formula & system & functional & remark & result \\
\hline
clean TiN(100) & reaction [C2H5O]* + Ru(EtCp)(dmpd) → dmpd* + [C2H5O]Ru(EtCp) (Ru(EtCp)(dmpd) = (2,4-dimethylpentadienyl)(ethylcyclopentadienyl)ruthenium) at a full inhibitor layer of ethanol (bound by EtOH → C2H5O* + ½ H2; 6.7 per nm²), in-plane cell area 1.78 nm² & rev-vdW-DF2//r2SCAN+rVV10 & not checked against measurements; from a constrained structure, not a true saddle; its electronic state is in doubt & saddle-point energy relative to the isolated reactants 6.21 eV; E$_a$ from the adsorbed state 6.69 eV \\
amorphous InGaZnO_x (In/Ga/Zn molar ratio 1/1/2) & Ga atom (bonded to 5 O; 3.22 Å from the defect) at interstitial H (charge -1; as H on metal; nearest metals Zn at 1.7 Å, Zn at 1.7 Å, Ga at 2.5 Å, Zn at 3.0 Å and Ga at 3.2 Å) & r²SCAN & such values missed their lab check; a learned potential made the glass; usually not the lowest form at this charge & nuclear quadrupole coupling constant C_Q of ⁷¹Ga -9.1 MHz; asymmetry parameter of the nuclear quadrupole interaction 0.76 \\
amorphous WO3 with 4.1 OH per nm² (a model of tungsten's native oxide) & reaction Ru(acac)2(CO)2 → Ru(acac)(CO)2* + acac* (Ru(acac)2(CO)2 = bis(acetylacetonato)dicarbonylruthenium), 1.46 nm² cell & r2SCAN+rVV10 & one patch of a glass that a learned potential made & Bader atomic charge of the W atom taking part in the reaction, at the transition state 3.04 e; Bader atomic charge of the Ru atom taking part in the reaction, at the transition state 1.35 e \\
the reaction CH* → C* + H* on W(110) & - & RPBE//rev-vdW-DF2 & - & forward activation barrier from the adsorbed reactant 1.32 eV \\
bare (0001) face of ruthenium & reaction [I]* + Hf(NMe2)4 → NMe2* + [I]Hf(NMe2)3* (Hf(NMe2)4 = tetrakis(dimethylamido)hafnium) at a full inhibitor layer of iodoethane (bound by EtI → C2H4* + I* + ½ H2; 2.5 per nm²), less one molecule per cell,, in-plane cell area 1.57 nm² & r2SCAN+rVV10 & - & Bader atomic charge of the Ru atom taking part in the reaction, at the transition state 0.21 e; Bader atomic charge of the I atom taking part in the reaction, at the transition state -0.26 e; Bader atomic charge of the Hf atom taking part in the reaction, at the transition state 2.24 e; Bader atomic charge of the N atom taking part in the reaction, at the transition state -1.09 e \\
bare (0001) surface of α-Al$_2$O$_3$ & C atom (bonded to 3 H and C) of intact adsorbed EtCOOH, surface concentration Γ = 0.73 nm⁻² & HSE06 ΔSCF on r2SCAN+rVV10 geometries & not checked against measurements; at best metastable, as a reacted form is lower & core-level C 1s binding-energy shift (relative to C bonded to 3 H and C in gaseous EtCOOH) -0.10 eV \\
adsorbate-free Al (111) facet & Hf atom (in C6H18HfN3; bonded to 3 N, and to 3 Al of the surface) of the adsorbed product of the step Hf(NMe2)4 → Hf(NMe2)3* + NMe2*, surface concentration Γ = 0.91 nm⁻² & r2SCAN+rVV10 & the product may have lower forms & shortest Hf-N bond distance 2.02 Å; length of the longest hafnium–nitrogen bond 2.23 Å; shortest adsorbate–surface Hf–Al distance 2.91 Å; longest adsorbate–surface Hf–Al bond 3.24 Å; z coordinate relative to the highest non-hydrogen atom of the slab without adsorbate 2.5 Å \\
gas-phase ligand exchange Ru(EtCp)(dmpd) + Al(CH3)3 → Ru(EtCp)(CH3) + Al(dmpd)(CH3)2 & dmpd: 2,4-dimethylpentadienyl & transition-state theory with Eckart tunneling on PBE0-D3(BJ)//ωB97X-D3(BJ) & not checked against measurements; in ωB97M-V at 300 °C it's limited by the products' separation, so only an upper bound & log₁₀ of the second-order rate constant (cm³ molecule⁻¹ s⁻¹) in the infinite-pressure limit at 100 °C -44.5; log₁₀ of the second-order rate constant (cm³ molecule⁻¹ s⁻¹) in the infinite-pressure limit at 200 °C -36.5; log₁₀ of the second-order rate constant (cm³ molecule⁻¹ s⁻¹) in the infinite-pressure limit at 300 °C -31.3; log₁₀ of the second-order rate constant (cm³ molecule⁻¹ s⁻¹) in the infinite-pressure limit at 400 °C -27.6 \\